compound  symmetry  case  method  result
Zn₂Cd₂Se₃Te  P3m1, #156  -  DFT (PBEsol)  ρ_calc 5.604 g cm⁻³; average nearest-neighbor distance 2.530 angstrom; a 4.213 angstrom; lattice parameter c 13.88 angstrom; average Zn-site bond length (4 nearest neighbors) 2.538 angstrom
Na₂TaNbO₆  Fm3̄m, #225  -1% uniaxial strain along [110]  DFT (r2SCAN)  ρ_calc 5.634 g cm⁻³; average nearest-neighbor distance 2.129 angstrom; min. Nb–1NN distance 1.968 angstrom; largest Nb–ligand distance in the first coordination shell 1.975 angstrom; average lateral strain 0.303 %
HfMoN2  P-3m1  -  DFT (r2SCAN)  ρ_calc 11.52 g cm⁻³; average nearest-neighbor distance 2.229 angstrom; a 2.959 angstrom; lattice parameter c 5.751 angstrom
CdSnO2  P4mm  -  rev-vdW-DF2  ρ_calc 6.274 g cm⁻³; average nearest-neighbor distance 2.224 angstrom; a 3.973 angstrom; lattice parameter c 4.411 angstrom; average Cd-site bond length (4 nearest neighbors) 2.235 angstrom